First-principles data

1. the reaction Sc(Me-amd)Cp2* → Sc(cyclo[CCHCHCHCH])(Me-amd)(Cp)* + H* on Al/Sc-terminated Al3Sc(111) precovered with 2.5 CH3CH(CH2)CH3 per nm², 2.03 nm² cell, Me-amd: N,N'-dimethylacetamidinate: harmonic transition-state theory on RPBE//rev-vdW-DF2 (remark: may be too fast, as any rise to the separated fragments isn't counted; the reactant is unbound in this method, so this means little) log10 k_fwd (s⁻¹) at 200 °C -6.1, log10 k_fwd (s⁻¹) at 300 °C -2.8, log10 k_fwd (s⁻¹) at 400 °C -0.4
2. orthorhombic dinickel silicide (#62), Br bound to the Ni vacancy, the lowest of the inequivalent Ni sites, Br next to 9 Ni and 1 Si, one Si atom moved from its own site to a site of Ni: r²SCAN partial charge on bromine from Bader analysis -0.42 e, QTAIM atomic basin volume of Br 15.4 Å^3
3. orthorhombic hafnium oxide (#29), F dopant on an O site complexed with a Si dopant on a Hf site, charge +1, at a 3-fold site of O, C1 symmetry, local vibrational mode: the highest of 3: RPBE at r2SCAN's lattice (remark: its lab check passed, but had no case like this) wave number within the harmonic approximation 971 cm-1
4. reaction Rh(Cp)* + O* → Rh* + cyclo[CH(O)CHCHCHCH]* on Rh(100): harmonic transition-state theory on RPBE//rev-vdW-DF2 log10 of the forward rate constant in s⁻¹ at 200 °C, per site at unit coverages -14.2, log10 of the forward rate constant in s⁻¹ at 300 °C, per site at unit coverages -9.7, log10 of the forward rate constant in s⁻¹ at 400 °C, per site at unit coverages -6.6, log10 of the backward rate constant in site⁻¹ s⁻¹ at 300 °C and unit coverages 0.1
5. amorphous indium gallium zinc oxide with an atomic ratio of In:Ga:Zn = 2:1:3, Zn atom (bonded to 4 O; 3.88 Å from the defect) at interstitial H (charge -1; as a hydroxyl; nearest metals Zn at 2.5 Å, Zn at 2.5 Å, In at 2.7 Å, Ga at 2.7 Å and Zn at 3.2 Å): r²SCAN (remark: such values missed their lab check; a learned potential made the glass; it may ionize in a larger cell; metals trap two of the electrons, and in HSE06 such forms are almost never as stable as charge +1) ⁶⁷Zn C_Q 26.9 MHz, EFG asymmetry parameter η 0.51
6. α-cristobalite SiO2(101) with 4.9 single silanols per nm², reaction O-H* + Ni(dmamp)2 → O-Ni(dmamp)* + Hdmamp (first ligand exchange; dmamp = 1-dimethylamino-2-methyl-2-propoxo), 1.63 nm² cell: r2SCAN+rVV10 transition-state interatomic distance of the H–O bond made in the reaction 1.24 Å, transition-state interatomic distance of the Ni–O bond made in the reaction 2.23 Å, d(O–H) at the TS (bond cleaved) 1.17 Å, d(Ni–O) at the TS (bond cleaved) 2.05 Å, d(Ni–N) at the TS (bond cleaved) 2.09 Å, lower bound on the size of the imaginary frequency along the reaction coordinate at the TS 280 cm-1
7. amorphous In-Zn oxide (In:Zn = 2:1), O atom (of a hydroxyl; neighbours Zn at 2.04 Å (which has 4 O), In at 2.21 Å (6 O), In at 2.27 Å (5 O); H at 0.981 Å; 0.98 Å from the defect) at interstitial H (charge +1; as a hydroxyl; nearest metals Zn at 2.4 Å, Zn at 2.5 Å, In at 2.6 Å, In at 2.7 Å and In at 2.9 Å), 1 eV broadening, energy scale calibrated to ZnO's measured peak: LAK with a full core hole on r2SCAN geometries (remark: such values missed their lab check; a learned potential made the glass) E_onset (O K-edge, σ = 0.25 Mb) 533.84 eV, O K-edge XAS centroid (528–548 eV) 539.08 eV, energy position of peak 1 of 2 in the O K-edge X-ray absorption near-edge structure 536.4 eV, O K-edge XAS peak position (peak 2 of 2) 546.2 eV
8. solid Bi(C3H5O)3 (C3H5O has SMILES C=CC[O-]), molecules joined by long bonds, space group P-1, 8 formula units per primitive cell, an ordered model of a disordered crystal: rev-vdW-DF2 mean bond length ⟨d(Bi–O)⟩ 2.209 Å, shortest intermolecular C···H distance 2.52 Å, intermolecular d_min(O···O) 2.56 Å, shortest intermolecular O···H distance 2.30 Å, shortest intermolecular Bi···O distance 2.45 Å
9. the reaction SiCl2* → SiCl* + Cl* on Sc/Si-terminated ScSi(010) (axes c < a < b): RPBE//rev-vdW-DF2 (remark: the saddle is mainly another motion than the bond's breaking; the top lies below the separated reactants or products) reaction barrier measured from the adsorbed reactant -0.01 eV, E_TS relative to the gas-phase reactant -2.39 eV
10. hexagonal tantalum diboride (#191), vacancy-mediated Zn diffusion, on Ta's site, paired with a vacancy of Ta: RPBE on r2SCAN geometries (remark: not checked against measurements) solute–vacancy binding energy (positive = attractive) 0.04 eV
11. reaction Cu(P(CH3)3)(acac)* → Cu(CH3C(O)CHC(CH2)O)(P(CH3)3)* + H* on Al-terminated θ-CuAl2(001) precovered with 16.4 H per nm², 1.83 nm² cell, acac: acetylacetonate: RPBE//rev-vdW-DF2 (remark: the surface itself rearranges; a bond is so stretched that an adsorbate may be little more than its pieces; the layer rearranges into a higher form than its reference, and a lower one may exist; an adsorbed state may be short-lived; it may split as it lands; may include a further rebuilding of the surface; a lower path, on which other bonds change too, may exist; the reactant is unbound in this method, so this means little) reaction barrier measured from the adsorbed reactant 2.04 eV
12. HfO₂/SiO₂ gate stack on Si(110), O atom (bonded to 3 Hf at 1.97 to 2.66 Å; 2.8 Å from the defect's centre; 2.5 Å into the amorphous HfO2 from the SiO2/HfO2 interface nearest the channel's upper face) at an O vacancy (charge 0; 2.9 Å into the amorphous HfO2 from the SiO2/HfO2 interface nearest the channel's upper face) in a stack: r2SCAN ΔSCF on HSE06 geometries (remark: atoms' shifts narrowly missed their lab check; one small model of the interface; includes this model's interface dipole; not converged with the cell's size) O 1s XPS peak shift on the binding-energy scale, measured from the mean position inside the defect-free amorphous SiO₂ covering the top of the channel -2.23 eV